We ran r2SCAN-L on NbSe2 (#194) (remark: doubtful: it includes the strain energy of another functional's geometry) and found that its formation energy is -0.92 eV per atom.

We ran HSE on Mg3S2Se (R3m) and found that its formation energy is -1.51 eV per atom.

We ran PET-OMAD-S (machine-learned potential) on Rh2Al3 (I4/mmm) and found that its formation energy is -0.89 eV per atom.

When ZnAgSc2 (#51) is calculated with MACE-MPA-0 (machine-learned potential), the formation energy is -0.33 eV per atom.

When GaSr3 (#123) is calculated with vdW-DF3-opt2 (remark: doubtful: it includes the strain energy of another functional's geometry), the formation energy is -0.21 eV per atom.

When CH8N4O4Te (#2) is calculated with r2SCAN+D3(BJ), the formation energy is -0.48 eV per atom.

When IrTlS2 (#194) is calculated with DFT-LDA, the formation energy is -0.50 eV per atom.

We ran r²SCAN on BeCdHgTe3 (Cm) and found that its formation energy is -0.38 eV per atom.

When HfYN2 (#166) is calculated with mBEEF, the formation energy is -1.91 eV per atom.

We ran LDA+SOC on Pd2PtCa (#123) (remark: doubtful: it includes the strain energy of another functional's geometry) and found that its formation energy is -0.50 eV per atom.

When TlAg2KSe2 (#164) is calculated with DFT-LDA, the formation energy is -0.43 eV per atom.

When HfAu4 (I4/m) is calculated with r2SCAN+SOC (remark: doubtful: it includes the strain energy of another functional's geometry), the formation energy is -0.44 eV per atom.

We ran SOGGA on Nb3Ir (Pm-3n) and found that its formation energy is -0.43 eV per atom.

When Nb3MoAl2C2 (P3m1) is calculated with r²SCAN, the formation energy is -0.52 eV per atom.

We ran DFT-LDA on C6H8N2O4 (#14) (remark: doubtful: it includes the strain energy of another functional's geometry) and found that its formation energy is -0.59 eV per atom.

We ran MS-B86bl on ZrNa2F6 (#162) and found that its formation energy is -3.26 eV per atom.

When IrCuCs2Br6 (#225) is calculated with MACE-MPA-0 (machine-learned potential), the formation energy is -0.96 eV per atom.

We ran HSE on SnHgSeTe (#160) (remark: doubtful: it includes the strain energy of another functional's geometry) and found that its formation energy is -0.20 eV per atom.

When KTlInF7 (Immm) (Imm2 order with 100% unlike pairs) is calculated with SevenNet-l3i5 (machine-learned potential), the formation energy is -2.37 eV per atom.

We ran GGA-PBEsol on Cu10Ni5Ti (#65) and found that its formation energy is -0.01 eV per atom.

When PtNiTi6 (#200) is calculated with HSE, the formation energy is -0.40 eV per atom.

We ran HSE on MgCs2Ge (#63) and found that its formation energy is -0.07 eV per atom.

When Ge3Si2 (#74) is calculated with SevenNet-0 (machine-learned potential), the formation energy is -0.02 eV per atom.

When AlMg2SrGe (#107) is calculated with PET-MAD-S 1.6 (machine-learned potential), the formation energy is -0.36 eV per atom.

We ran PET-OMat-S (machine-learned potential) on Al5PdY (#123) and found that its formation energy is -0.52 eV per atom.

When Ni3Pt5 (#65) (spins ferromagnetic) is calculated with BLYP (remark: doubtful: it includes the strain energy of another functional's geometry), the formation energy is 0.03 eV per atom.

We ran HSE on TiCaN2 (#141) and found that its formation energy is -1.26 eV per atom.

We ran mBEEF on PtIrBa2O6 (#225) and found that its formation energy is -1.54 eV per atom.

We ran WC on CdBa2B2O6 (#166) and found that its formation energy is -2.49 eV per atom.

When Sc3MgC (#65) is calculated with BEEF-vdW, the formation energy is -0.33 eV per atom.

When Mg2Pb2SSe3 (#156) is calculated with GGA-PBEsol, the formation energy is -0.74 eV per atom.

We ran r2SCAN+rVV10 on C18H10Cl2O2Te2 (#2) and found that its formation energy is -0.09 eV per atom.